Calculated properties

crystal & symmetry & theory & calculated E$_{gap}$ [eV] \\
\hline
monoclinic Ag$_2$In & C2/c, #15 & HSE06 & 0.0 \\